Computed values

LaBTe3 [R32]
functional: rev-vdW-DF2
net magnetic moment: 0.0 μB/atom

Co3TeSe2 [Pmmn]
functional: DFT (r2SCAN)
net magnetic moment: 0.0 μB/atom

orthorhombic Cs2AgVS4 [Fddd]
functional: DFT-PBE
net magnetic moment: 0.0 μB/atom

L21 LaAg2In
functional: DFT-PBE
net magnetic moment: 0.0 μB/atom